DFT results

- polar o-phase (Pca21) HfO2 (001) film with 2 layers of metal ions and vacuum on both sides, polar axis: c, cell area: 26 Å², adsorbed H2O: 2 per face, H⁺ moved from positive to negative face: 1: one-shot HSE06 on r2SCAN+rVV10 orbitals and geometries (remark: not checked against measurements; rough, as the bare film leaves this phase) ΔE_ads per cell for H2O on the clean film (negative for exothermic adsorption) -4.411 eV
- a free-standing (101) film of 8 cation layers cut from polar orthorhombic (Pca21) Hf0.5Zr0.5O2, polar axis c, Hf and Zr in alternate planes, with 1 H2O taken up on each face per 37 Å² cell: r2SCAN+rVV10 (remark: this method missed its lab check; includes the effect of the field from its faces' net charge; it may have no barrier to the lower form; only metastable) energy of adsorption on the initially bare film, per H2O (negative when energetically favoured) -2.442 eV
- polar o-phase (Pca21) ZrO2 (111) film with 5 layers of metal ions and vacuum on both sides, polar axis ∥ c, double-sided H2O adsorption at 6 per 46 Å² per face: r2SCAN+rVV10 (remark: this method missed its lab check; includes the effect of the field from its faces' net charge) energy of adsorption on the initially bare film, per H2O (negative when energetically favoured) -1.089 eV